YAuS2 (P63/mmc, #194)
functional: r2SCAN+rVV10 shifted to the HSE06 gap
real part of the refractive index at 589 nm with the electric field perpendicular to c: 2.35
refractive index along the c axis at 589 nm: 2.71

RbKAgAs (P21/m, #11)
functional: r2SCAN+rVV10 shifted to the HSE06 gap
RI at 589 nm (vibration direction 38° from a): 2.64
n (λ = 589 nm, E at 52° to c): 3.26
nb(589 nm): 3.63

CsPdP2O7 (C2, #5)
functional: r2SCAN shifted to the HSE06 gap
n (λ = 589 nm, E at 5° to c): 1.64
nb(589 nm): 1.94
refractive index nearly perpendicular to (100) at a wavelength of 589 nm: 1.96

Ag2S3 (Fdd2, #43)
functional: r2SCAN+rVV10 shifted to the HSE06 gap
n (E ∥ a, λ = 589 nm): 3.15
nb(589 nm): 2.87
refractive index along the c axis at 589 nm: 2.62

TlNpO4 (C2/c, #15)
functional: r2SCAN shifted to the HSE06 gap with spin–orbit coupling
n (λ = 589 nm, E at 41° to c): 2.23
nb(589 nm): 2.39
RI at 589 nm (vibration direction 25° from a): 2.45

RbGaThBr6 (P-31c, #163)
functional: r2SCAN+rVV10 shifted to the HSE06 gap
real part of the refractive index at 589 nm with the electric field perpendicular to c: 1.89
refractive index along the c axis at 589 nm: 1.82

TlAgTeCl6 (P312)
functional: r2SCAN shifted to the HSE06 gap with spin–orbit coupling
real part of the refractive index at 589 nm with the electric field perpendicular to c: 2.27
refractive index along the c axis at 589 nm: 2.23

Li5Fe3Sn2O10 (P-1, #2)
functional: r2SCAN+U shifted to the HSE06 gap
RI at 589 nm (vibration direction 18° from a): 1.54
refractive index at 589 nm for light polarized at 44° to b: 1.94
n (λ = 589 nm, E at 34° to c): 2.07

ordered Mg0.5Zn0.5Se (Pmn21, #31)
functional: r2SCAN+rVV10 shifted to the HSE06 gap
n (E ∥ a, λ = 589 nm): 2.40
nb(589 nm): 2.37
refractive index along the c axis at 589 nm: 2.38

PbAlRuO6 (P-31c, #163)
functional: r2SCAN shifted to the HSE06 gap
real part of the refractive index at 589 nm with the electric field perpendicular to c: 3.48
refractive index along the c axis at 589 nm: 3.53

FrBiTe2 (R-3m, #166)
functional: r2SCAN+rVV10 shifted to the HSE06 gap
real part of the refractive index at 589 nm with the electric field perpendicular to c: 5.04
refractive index along the c axis at 589 nm: 3.81

Ba2Gd2O5 (P4mm, #99)
functional: r2SCAN shifted to the HSE06 gap
real part of the refractive index at 589 nm with the electric field perpendicular to c: 1.97
refractive index along the c axis at 589 nm: 2.00

Na3Sc2PuSe6 (C2/m, #12)
functional: r2SCAN shifted to the HSE06 gap
refractive index approximately perpendicular to (001) at a wavelength of 589 nm: 2.29
RI at 589 nm (vibration direction 3° from a): 2.56
nb(589 nm): 2.57

ScPSe3S (P-1, #2)
functional: r2SCAN+rVV10 shifted to the HSE06 gap
refractive index approximately perpendicular to (001) at a wavelength of 589 nm: 2.68
refractive index at 589 nm for light polarized at 6° to b: 2.93
refractive index nearly perpendicular to (100) at a wavelength of 589 nm: 3.16

KThSb2Se6 (P21/c, #14)
functional: r2SCAN+rVV10 shifted to the HSE06 gap
n (λ = 589 nm, E at 26° to c): 3.95
nb(589 nm): 3.75
RI at 589 nm (vibration direction 24° from a): 4.43

IrTlPbH6 (P3m1)
functional: r2SCAN shifted to the HSE06 gap
real part of the refractive index at 589 nm with the electric field perpendicular to c: 2.86
refractive index along the c axis at 589 nm: 2.66